Calculated properties

Calculations on CdZn3O4 (No. 156) with PBE+D3 yield a bulk modulus of 114 GPa.

With GFN1-xTB (tight binding), we obtain for 4H-silicon a bulk modulus of 83 GPa. In experiments on Si (diamond, Fd-3m), the bulk modulus is 97.7 GPa (0 K).

Calculations on Pb2ZrSnO6 (No. 123) with SevenNet-l3i5 (machine-learned potential) yield a bulk modulus of 150 GPa.

With PBE+D3(BJ), we obtain for Sn3TiS4Se4 (No. 156) a bulk modulus of 36 GPa.